Computed values

r2SCAN meta-GGA run on FeGaN2 [I-42d], neutral Ga vacancy defect, gallium chemical potential at its upper limit finished: defect formation enthalpy ΔHf = 5.83 eV